DFT results

- Gd$_{4}$Mo$_{4}$O$_{11}$ [Pbam]: r2SCAN (remark: the magnetic order is undecided) max. atomic moment 6.85 μB, volume magnetization μ$_{0M}$ 0.00 T, FM stabilisation energy against the most favourable competing order -4 meV per magnetic atom
- UMoC$_{2}$ [Pnma]: r2SCAN max. atomic moment 0.95 μB, volume magnetization μ$_{0M}$ 0.00 T, magnitude of the spin polarization at the Fermi level 0.00 %, FM stabilisation energy against the most favourable competing order -5 meV per magnetic atom